When a Pb-for-Zr substitution (8-fold site) in trigonal Ge3OZr5 (P-31m, no. 162) (site fraction 1/30) is calculated with r2SCAN, the average DOS within approximately ±0.4 eV of the Fermi level is 0.453 states/eV per atom.
We ran N12 on a S-for-Te substitution (site 5 of 7) in monoclinic HfSeTe7Zr3 (Pm, no. 6) (site fraction 1/14) and found that its average DOS within approximately ±0.4 eV of the Fermi level is 0.282 states/eV per atom.